First-principles data

amorphous InGaZnO4 of low density (4.75 g/cm³), O atom (bonded to 1 In and 2 Ga; 2.02 Å from the defect) at an O vacancy (charge +2; the missing O was bonded to 1 In and 2 Ga; nearest metals In at 2.0 Å, Ga at 2.7 Å, Ga at 3.0 Å, Ga at 3.2 Å and Ga at 3.7 Å)
functional: DFT (r2SCAN)
remark: such values missed their lab check; a learned potential made the glass; includes a lasting rearrangement of the glass
¹⁷O QCC (C_Q): 5.73 MHz
asymmetry parameter η of the electric field gradient tensor: 0.39

amorphous form of In2O3, O atom (bonded to 3 In at 1.99 to 2.11 Å), quenched, defect-free, sample ID 3
functional: LAK on r²SCAN geometries
remark: such values missed their lab check; a learned potential made the glass
¹⁷O QCC (C_Q): 4.61 MHz

amorphous In-Ga oxide (In:Ga = 3:1), O atom (bonded to 4 In; 3.60 Å from the defect) at interstitial H (charge +1; as a hydroxyl; nearest metals Ga at 2.5 Å, In at 2.7 Å, Ga at 2.9 Å, Ga at 3.2 Å and In at 3.2 Å)
functional: LAK on r²SCAN geometries
remark: such values missed their lab check; a learned potential made the glass
¹⁷O QCC (C_Q): 2.61 MHz